Compound; Symmetry; Theory; Calculated bandgap energy [eV]
rhombohedral Lu4RuAuAg2; R-3m, rhombohedral; PBEsol; 0.00